Formula & Space group & Case & measured & Method & Remark & Result \\
\hline
InRhO3 & Pnma & (100) surface, 8.1 Å film & - & DFT (r2SCAN) & - & CBM depth below vacuum 4.69 eV \\
β-polonium (11$\bar{2}$0) surface & - & 11.9 Å film & bulk Po (β, simple rhombohedral, R-3m): band gap = 0 eV (metallic, no gap) & hybrid DFT (HSE06) & - & calculated band gap 0.00 eV \\
Cu3Zn & I4/mmm & Li substituting for Zn, 1 in 9 & - & hybrid DFT (HSE06) & - & ΔE$_{sub}$ 0.17 eV \\
Al$_{2}$SiS (110) surface & I$\bar{4}$2d & 3.9 Å film & - & hybrid DFT (HSE06) & - & CBM depth below vacuum 3.61 eV \\
ScMnRuSi2 & I-4m2 & (100) surface, 3.9 Å film & - & DFT (r2SCAN) & - & nearest-neighbor distance averaged over all atoms 2.445 Å; distance between the top and bottom atomic planes of the slab 3.118 Å; shortest interatomic contact 2.313 Å \\
CuGe$_{4}$ & P3$_{1}$21 & - & - & DFT-LDA & doubtful: it includes the strain energy of another functional's geometry & formation enthalpy 0.23 eV per atom \\
Co$_{4}$Cu & I4/mmm & neutral Cu vacancy (V$_{\mathrm{Cu}}$), 25-atom cell, Cu-rich & - & DFT (r2SCAN) & - & E$_{form}$ 1.35 eV \\
Ir12Cu12Al23Ga & Cmm2 & - & - & DFT (r2SCAN) & - & lattice parameter a 8.055 Å; unit-cell parameter b 15.23 Å; lattice parameter c 10.41 Å \\
Sr$_{2}$MoAlO$_{6}$ & Fm$\bar{3}$m & Ta replacing Mo (Ta$_{\mathrm{Mo}}$), 1 in 4 & - & OFR2 & - & average DOS within approximately ±0.4 eV of the Fermi level 0.260 states/eV per atom; spin polarization near the Fermi level 74.57 %; net spin magnetic moment per cell 3 μB; largest atomic spin magnetic moment 0.805 μB \\
Fr$_{2}$HgF$_{2}$Cl$_{2}$ & I4/mmm & - & - & PET-MAD-S 1.6 (machine-learned potential) & - & V/N 28.4 Å^3/atom \\
RuB & Immm & Fe substituting for Ru, 25% Fe & - & optB88-vdW & - & average DOS within approximately ±0.4 eV of the Fermi level 0.426 states/eV per atom \\
Mg$_{4}$NiCu (101) surface & P4/mcc & 4.0 Å film & - & DFT (PBEsol) & - & work function Φ 3.52 eV \\
Rb$_{2}$MnI$_{6}$ & Fm$\bar{3}$m & - & - & PBEsol+U+SOC & - & largest atomic spin magnetic moment 4.169 μB; highest atom-resolved orbital moment m$_{L}$ in absolute value 0.050 μB \\
Pb3SSeTe & P21/m, #11 & - & - & PET-MAD-S 1.6 (machine-learned potential) & - & Voigt–Reuss–Hill shear modulus 11.76 GPa; modulus of elasticity (Hill average) 28.87 GPa; Poisson's ratio (Voigt–Reuss–Hill average) 0.228; isotropic aggregate V$_{P}$ 2.221 km/s; transverse wave speed c$_{T}$ in a polycrystalline solid 1.319 km/s; Debye temperature from elastic constants 132.7 K \\
La2Ni3Ga2 & P21/m & neutral La vacancy (12-fold site), 28-atom cell & - & DFT (PBEsol) & - & average DOS within approximately ±0.4 eV of the Fermi level 0.654 states/eV per atom \\
tetragonal calcium wolframate & - & Au replacing W (Au$_{\mathrm{W}}$), 1 in 8 & - & DFT-LDA & - & net spin magnetic moment per cell 3 μB; largest atomic spin magnetic moment 0.685 μB \\
Sc$_{7}$As$_{2}$Te$_{2}$ & Imm2 & neutral Te vacancy (V$_{\mathrm{Te}}$) (7-fold site), 33-atom cell, from the pure elements & - & DFT (r2SCAN) & - & E$_{form}$ 3.99 eV \\
Sb$_{2}$S$_{2}$Te & R3m & - & - & r²SCAN+D3(BJ) & - & effective mass of electrons 0.49 m₀ \\
ScNi2Ga & Fm-3m & (110) surface, 4.2 Å film & - & BEEF-vdW & doubtful: it includes the strain energy of another functional's geometry & surface energy per unit area 1.29 J/m2 \\
ZrTiSn$_{2}$S$_{4}$Se$_{4}$ & P$\bar{1}$ & - & - & r²SCAN+D3(BJ) & - & V/N 24.0 Å^3/atom \\
Pb$_{5}$CdS$_{6}$ & P$\bar{3}$m1 & neutral Cd-on-Pb antisite defect (Cd$_{\mathrm{Pb}}$) (site 3 of 3), 36-atom cell & - & hybrid DFT (HSE06) & - & calculated largest energy gap near the Fermi level 1.416 eV; calculated highest occupied to lowest unoccupied eigenvalue gap 1.416 eV \\
monoclinic Sr2CoReO6 & P21/c & (010) facet, 5.5 Å thin film & - & DFT (r2SCAN) & not the ground state & largest atomic spin magnetic moment 2.359 μB \\
In3Ga5N8 & Cm & neutral H interstitial, 32-atom cell & - & DFT (r2SCAN) & - & maximum atomic displacement in the host lattice 0.246 Å \\
ordered W$_{0.2}$Mo$_{0.8}$Se$_{2}$ & Cm & ultrathin sheet, 1 layer & - & DFT-LDA & - & E$_{vac}$ − E$_{VBM}$ 5.66 eV \\
HfZrCoSi$_{2}$ & I$\bar{4}$m2 & - & - & hybrid DFT (HSE06) & - & calculated band gap 0.00 eV \\
Rh$_{2}$AgSi & P4/mmm & - & - & optB86b-vdW & doubtful: it includes the strain energy of another functional's geometry & formation enthalpy -0.43 eV per atom \\
MgSc2Ir & P4/mmm & (110) surface, 8.8 Å film & - & DFT (r2SCAN) & - & work function Φ 3.61 eV \\
Li$_{2}$Cd$_{2}$In$_{2}$Te$_{5}$Se & P1 & - & - & hybrid DFT (HSE06) & - & K$_{0}$ 30 GPa \\
TiPtAu & I4mm & neutral Pt vacancy (V$_{\mathrm{Pt}}$), 27-atom cell, from the pure elements & - & DFT (PBEsol) & - & E$_{form}$ 2.01 eV \\
V$_{2}$Pd & Fd$\bar{3}$m & neutral H interstitial defect (H$_{\mathrm{i}}$), 24-atom cell, V-rich & - & SevenNet-0 (machine-learned potential) & - & E$_{form}$ -0.65 eV \\
Fe4MnSi7 & I4/mmm & middle pair & - & PBEsol+SOC & - & average DOS within approximately ±0.4 eV of the Fermi level 0.447 states/eV per atom; net spin magnetic moment per cell 7.954 μB; largest atomic spin magnetic moment 3.129 μB; highest atom-resolved orbital moment m$_{L}$ in absolute value 0.014 μB \\
ordered Mg$_{0.75}$Zn$_{0.25}$O (010) surface & Cm & 8.2 Å film & - & MS-PBEl & - & E$_{vac}$ − E$_{VBM}$ 5.41 eV \\